[HSE06] Ir2SrGe2 (I4/mmm, #139): calculated electronic band gap = 0.00 eV
[r2SCAN] HfZr7Si8 (Cm): density of electronic states g(E) within roughly 0.4 eV on either side of the Fermi level = 0.285 states/eV per atom, excess enthalpy over a mechanical mixture of Pnma HfSi and Pnma ZrSi = 0.616 meV per atom